Simulation summary

LAK on r2SCAN geometries predicts that a Zn atom (bonded to 4 O; 2.68 Å from the defect) at interstitial H (charge +1; as a hydroxyl; nearest metals In at 2.6 Å, Zn at 2.7 Å, In at 2.7 Å, Ga at 2.7 Å and In at 2.8 Å) in amorphous In-Ga-Zn oxide (In:Ga:Zn = 3:1:1) (remark: such values missed their lab check; a learned potential made the glass) has a C_Q (e²qQ/h) of ⁶⁷Zn of -14.7 MHz.
r2SCAN+rVV10//rev-vdW-DF2 predicts that CH$_{3}$N(CH$_{3}$)CHCHN(CH$_{3}$)CH$_{3}$* -> CH$_{3}$N(CH$_{2}$)CHCHN(CH$_{3}$)CH$_{3}$* + H* on δ-Ni$_{2}$Si(100) with Ni termination, in the b < a < c setting (remark: not checked against measurements) has a ΔE$_{rxn}$ (species adsorbed separately) of 0.15 eV.